Computed values

According to r2SCAN meta-GGA, Fr2TlGaCl6 [Fm-3m] (fixed Fr2TlInCl6 cell) has a computed lowest direct band-gap energy E_dir of 3.630 eV.

According to MS0, HfPtS4 [P-3m1] (fixed HfZrS4 cell) has a computed lowest direct band-gap energy E_dir of 1.760 eV.

At the DD-PBE0 level, BaBi2Al2O7 [R32] (+1.5% biaxial strain in the (0001) plane, other dimensions held) shows a computed lowest direct band-gap energy E_dir of 5.952 eV.

According to HSE06 hybrid DFT, Sr2LaNbO6 [C2/m] (fixed Ba2LaNbO6 cell) has a computed lowest direct band-gap energy E_dir of 4.673 eV.